{"compound": "thermal ALD of RuAl on Al-terminated RuAl(100) from Ru3(CO)12, then AlH3(N(CH3)3)", "system": "doses: 10 Pa for 2 s then 100 Pa for 10 s, with 5 s purges", "method": "a mean-field microkinetic model on RPBE//rev-vdW-DF2 (worse than guessing on published processes)", "remark": "this model missed its lab check; growth from the precursor alone may be false; the model has no sink for the precursor's carbon, so any that stays limits growth; some by-products' volatility is assumed; the cycles deposit an excess of the co-reactant's metal; the co-reactant alone keeps depositing its own metal", "net Al growth per cycle (400 °C) [atoms/nm²]": 51000, "net Ru growth per cycle (400 °C) [atoms/nm²]": 0.00}
{"compound": "unsupported 6-cation-layer (001) slab cleaved from ferroelectric o-Hf0.5Zr0.5O2 (Pca21)", "system": "alternating hafnium and zirconium planes, polar c axis, oxygen replaced with chlorine in a 1:2 ratio, 1 O replaced for every 26 Å² of each face, faces designated by the polarization as cut", "method": "LDA on r2SCAN+rVV10 geometries", "remark": "not checked against measurements", "energy of the crystal that it was cut from relative to the bulk monoclinic (P21/c) phase [meV per cation]": 43.9}
{"compound": "surface reaction Me-amd(ads) + HCOOH(ads) → HMe-amd(ads) + HCOO(ads) on Ni(111)", "system": "HMe-amd: N,N'-dimethylacetamidine, Me-amd: N,N'-dimethylacetamidinate", "method": "harmonic transition-state theory on optB88-vdW//rev-vdW-DF2", "remark": "the same calculation in rev-vdW-DF2 missed its lab check on barriers", "log10 of the forward rate constant in s⁻¹ (200 °C, per site at unit coverages)": 8.2, "log10 of the forward rate constant in s⁻¹ (300 °C, per site at unit coverages)": 8.8, "log10 of the forward rate constant in s⁻¹ (400 °C, per site at unit coverages)": 9.2, "log10 of the backward rate constant in s⁻¹ (300 °C, per site at unit coverages)": 7.2}
{"compound": "one strontium atom on a free-standing, defect-free graphene sheet", "system": "at the site where it adsorbs", "method": "r2SCAN+rVV10", "Bader charge of Sr [e]": 0.89, "shortest Sr-C distance [Å]": 2.88}